We ran r2SCAN on Pd8SnGe in C2/m and found that its mean distance from Sn to its 8 nearest neighbours is 2.600 Å and its mean distance from Ge to its 8 nearest neighbours is 2.507 Å.